{"compound": "bare NiSi(010), in the setting Pnma, whose b is the shortest axis", "system": "surface Si atom (bonded to 4 Ni and Si, and to F of the adsorbate; 0.2 Å above the adsorbate-free surface's top heavy atom) beside reacted SiF2 (split into FSi (on Ni and Si) and F (on Si)), coverage 0.89 per nm²", "method": "PBEsol ΔSCF on r2SCAN+rVV10 geometries", "remark": "its lab check passed, but had no case like this; the thin slab distorts; the surface is metastable, as it has a lower form; other products may be lower", "Fermi-referenced Si 2p3/2 XPS binding energy calibrated to a single measured peak [eV]": 100.28, "Si 2p3/2 relative binding energy (substrate line set to zero) [eV]": 0.51}
{"compound": "adsorbate-free CoSi₂(111) cut to expose an intact Si-Co-Si sandwich layer", "system": "surface Si atom (bonded to 4 Co and 2 Si, and to N of the adsorbate; 1.3 Å below the adsorbate-free surface's top heavy atom) beside reacted NF3 (split into N (on Co and Si) and 3 × F (on Si)), surface concentration Γ = 0.91 nm⁻²", "method": "PBEsol ΔSCF on r2SCAN+rVV10 geometries", "remark": "its lab check passed, but had no case like this; other products may be lower", "Fermi-referenced Si 2p3/2 XPS binding energy calibrated to a single measured peak [eV]": 100.02, "Si 2p3/2 relative binding energy (substrate line set to zero) [eV]": 0.45}
{"compound": "clean TiN(100) surface", "system": "Si atom (in ClH2Si; bonded to 2 H and Cl, and to Ti of the surface) of reacted SiH2Cl2 (split into ClH2Si (on Ti) and Cl (on Ti)), surface concentration Γ = 0.86 nm⁻²", "method": "r2SCAN ΔSCF on r2SCAN+rVV10 geometries", "remark": "its lab check passed, but had no case like this; other products may be lower", "Fermi-referenced Si 2p3/2 XPS binding energy calibrated to a single measured peak [eV]": 100.20}
{"compound": "Si(100)-(2×1) with two H atoms per dimer, one at each end", "system": "Si atom (in Cl5Si2; bonded to 2 Cl and Si, and to Si of the surface) of the adsorbed product of the step Si-H* + Si2Cl6 → Si-Si(SiCl3)Cl2* + HCl (SiCl3 = trichlorosilyl), surface concentration Γ = 0.85 nm⁻²", "method": "HSE06 ΔSCF on r2SCAN+rVV10 geometries", "remark": "its lab check passed, but had no case like this; the product may have lower forms", "silicon 2p3/2 ionisation energy referred to the adsorbate-free surface's vacuum level after calibration against a single measured line [eV]": 106.39, "Si 2p3/2 relative binding energy (substrate line set to zero) [eV]": 2.48}
{"compound": "pristine (0001) facet of β-phase Si₃N₄", "system": "surface Si atom (bonded to 3 N, and to Cl of the adsorbate; 0.2 Å below the adsorbate-free surface's top heavy atom) beside reacted SiMe3Cl (split into C3H8Si (on N and Si), H (on N) and Cl (on Si)), surface concentration Γ = 0.67 nm⁻²", "method": "r2SCAN ΔSCF on r2SCAN+rVV10 geometries", "remark": "its lab check passed, but had no case like this; the surface is metastable, as it has a lower form; other products may be lower", "silicon 2p3/2 ionisation energy referred to the adsorbate-free surface's vacuum level after calibration against a single measured line [eV]": 107.59, "Si 2p3/2 relative binding energy (substrate line set to zero) [eV]": 0.78, "initial-state component of the Si 2p3/2 binding energy shift with respect to the substrate line [eV]": 0.76, "Si 2p3/2 XPS shift due to final-state effects, measured from the substrate's own peak [eV]": 0.02}
{"compound": "α-cristobalite SiO₂(101) slab with single (Q3) silanols at a coverage of 4.9 nm⁻²", "system": "Si atom (in a molecule with no bond to the surface; bonded to 2 H and 2 N) of intact adsorbed SiH2(NHtBu)2, surface concentration Γ = 0.61 nm⁻²", "method": "PBEsol ΔSCF on r2SCAN+rVV10 geometries", "remark": "its lab check passed, but had no case like this", "silicon 2p3/2 ionisation energy referred to the adsorbate-free surface's vacuum level after calibration against a single measured line [eV]": 106.78, "Si 2p3/2 relative binding energy (substrate line set to zero) [eV]": -1.63}
{"compound": "bare C54-TiSi2(001)", "system": "surface Si atom (bonded to Si and 3 Ti, and to N of the adsorbate; level with the adsorbate-free surface's top heavy atom; one of 2 alike) beside intact adsorbed NO, coverage 0.64 per nm²", "method": "RPBE ΔSCF on r2SCAN+rVV10 geometries", "remark": "its lab check passed, but had no case like this; the thin slab distorts; the surface is metastable, as it has a lower form; at best metastable, as a reacted form is lower", "Fermi-referenced Si 2p3/2 XPS binding energy calibrated to a single measured peak [eV]": 99.75, "Si 2p3/2 relative binding energy (substrate line set to zero) [eV]": 0.67}
{"compound": "Si₀.₅Ge₀.₅(100) passivated with OH on the Si end and H on the Ge end of every dimer, switching sides from one dimer to the next in the row", "system": "surface Si atom (bonded to O and 3 Ge; 1.5 Å below the surface's top heavy atom)", "method": "r2SCAN ΔSCF on r2SCAN+rVV10 geometries", "remark": "one random arrangement of the alloy", "EB(Si 2p3/2) (E_vac = 0, calibrated to one experimental line) [eV]": 104.56, "Si 2p3/2 relative binding energy (substrate line set to zero) [eV]": 0.93, "initial-state component of the Si 2p3/2 binding energy shift with respect to the substrate line [eV]": 0.59, "Si 2p3/2 XPS shift due to final-state effects, measured from the substrate's own peak [eV]": 0.34}
{"compound": "Mo(110)-(2×1) with 0.5 ML of O in threefold hollow sites", "system": "Si atom (in SiH2; bonded to 2 H, and to 2 O of the surface) of reacted SiH2I2 (split into SiH2 (on O) and 2 × I (on Mo)), surface concentration Γ = 0.89 nm⁻²", "method": "PBEsol ΔSCF on r2SCAN+rVV10 geometries", "remark": "its lab check passed, but had no case like this; other products may be lower", "Fermi-referenced Si 2p3/2 XPS binding energy calibrated to a single measured peak [eV]": 101.73}
{"compound": "bare (0001) surface of α-Al₂O₃", "system": "Si atom (in C4H12NSi; bonded to 2 H and N, and to O of the surface) of reacted SiH3(NEt2) (split into C4H12NSi (on Al and O) and H (on Al)), surface concentration Γ = 0.73 nm⁻²", "method": "HSE06 ΔSCF on r2SCAN+rVV10 geometries", "remark": "its lab check passed, but had no case like this; other products may be lower", "silicon 2p3/2 ionisation energy referred to the adsorbate-free surface's vacuum level after calibration against a single measured line [eV]": 107.02}
{"compound": "clean Ir(111)", "system": "Si atom (in SiH; bonded to H, and to 3 Ir of the surface) of reacted SiH4 (split into SiH (on Ir) and 3 × H (on Ir)), surface concentration Γ = 0.98 nm⁻²", "method": "RPBE ΔSCF on r2SCAN+rVV10 geometries", "remark": "its lab check passed, but had no case like this; other products may be lower", "Fermi-referenced Si 2p3/2 XPS binding energy calibrated to a single measured peak [eV]": 99.88}
{"compound": "gaseous silanol (SiH3(OH))", "system": "Si atom (bonded to 3 H and O), single molecule in vacuum", "method": "r2SCAN ΔSCF on r2SCAN+rVV10 geometries", "EB(Si 2p3/2) (E_vac = 0, calibrated to one experimental line) [eV]": 107.64, "ΔBE(Si 2p3/2) vs. gas-phase SiH₄ (reference Si bonded to 4 H) [eV]": 0.54, "initial-state Si 2p3/2 chemical shift referenced to Si bonded to 4 H atoms in the free SiH₄ molecule [eV]": 0.41, "screening term in ΔEB(Si 2p3/2) relative to Si bound to 4 H in SiH₄(g) [eV]": 0.13}
{"compound": "clean AlN(101̄0) surface", "system": "Si atom (in C3H9Si; bonded to 3 C, and to N of the surface) of reacted SiMe3Cl (split into C3H9Si (on Al and N) and Cl (on Al)), surface concentration Γ = 1.08 nm⁻²", "method": "r2SCAN ΔSCF on r2SCAN+rVV10 geometries", "remark": "its lab check passed, but had no case like this; other products may be lower", "silicon 2p3/2 ionisation energy referred to the adsorbate-free surface's vacuum level after calibration against a single measured line [eV]": 105.84}
{"compound": "pristine am-InGaZnO₄ surface", "system": "Si atom (in SiH3; bonded to 3 H, and to O of the surface) of reacted SiH4 (split into SiH3 (on O) and H (on Ga)), surface concentration Γ = 0.86 nm⁻²", "method": "r2SCAN ΔSCF on r2SCAN+rVV10 geometries", "remark": "its lab check passed, but had no case like this; one small patch, and a learned potential made the glass; other products may be lower", "silicon 2p3/2 ionisation energy referred to the adsorbate-free surface's vacuum level after calibration against a single measured line [eV]": 106.32}
{"compound": "gaseous tetraethoxysilane (Si(OEt)4)", "system": "Si atom (bonded to 4 O), single molecule in vacuum", "method": "PBEsol ΔSCF on r2SCAN+rVV10 geometries", "EB(Si 2p3/2) (E_vac = 0, calibrated to one experimental line) [eV]": 107.36, "ΔBE(Si 2p3/2) vs. gas-phase SiH₄ (reference Si bonded to 4 H) [eV]": 0.26}